DFT results

* Ga4PAs2Sb (R3m), +3% biaxial strain in the (0001) plane: PET-OMAD-S (machine-learned potential) mean atomic volume 24.4 Å³ per atom